Computed values

Y$_2$GeSiO$_7$ in Cm, no. 8 ((010) plane strained biaxially by +0.5%) was studied in r2SCAN, where its conduction-band effective mass equals 0.48 m0.

Within PBEsol, CuPt-ordered GaAlAs2 in R3m (+1.5% uniaxial strain along [0001], other dimensions held) is found to have a conduction-band effective mass of 0.05 m0.

gallium indium nitride (Ga$_5$InN$_6$) in P3m1, no. 156 was studied in r2SCAN, where its conduction-band effective mass equals 0.16 m0.

Within LDA, PbAs$_2$Nb$_2$O$_9$ in I4/mmm, no. 139 is found to have a conduction-band effective mass of 0.44 m0.

strontium hafnium zirconium oxide (Sr$_2$HfZrO$_6$) in P4/m, no. 83 (at the lattice parameters of Sr$_2$HfTiO$_6$) was studied in PBEsol, where its conduction-band effective mass equals 0.48 m0.

Within LDA, Sc$_2$Ge$_2$Se$_5$ in P$\bar{3}$m1, no. 164 is found to have a conduction-band effective mass of 0.23 m0.

sodium copper oxide (NaCuO) in I4/mmm, no. 139 ((001) plane strained biaxially by +1%) was studied in LDA, where its conduction-band effective mass equals 0.59 m0.

Within PBE, TaNbO5 in Pm (remark: doubtful) is found to have a conduction-band effective mass of 0.53 m0.

Within PBE, Na2SiO3 in Cmc21 is found to have a conduction-band effective mass of 0.47 m0.

Within PBE+D3(BJ), cubic perovskite CsMgF$_3$ is found to have a conduction-band effective mass of 0.44 m0.

In3GaSe4 in P3m1 (-0.5% uniaxial strain along [1-100]) was studied in PBE+D3(BJ), where its conduction-band effective mass equals 0.07 m0.

cubic Li$_3$Bi ((001) plane strained biaxially by +2.4%) was studied in r2SCAN, where its conduction-band effective mass equals 0.35 m0.

CdZn$_3$S$_2$Se$_2$ in Cmm2, no. 35 ((100) plane strained biaxially by +1.6%) was studied in PBEsol+D3, where its conduction-band effective mass equals 0.12 m0.

Mo$_4$Se$_4$TeS$_3$ in Cm, no. 8 (+3% [100] uniaxial strain) was studied in LDA, where its conduction-band effective mass equals 0.59 m0.

Within PBEsol, CsCNS in Pnma, no. 62 (under +3.6% shear between [010] and [001]) is found to have a conduction-band effective mass of 0.88 m0.

Within r2SCAN, BaCdMgTeO$_6$ in F$\bar{4}$3m, no. 216 is found to have a conduction-band effective mass of 0.26 m0.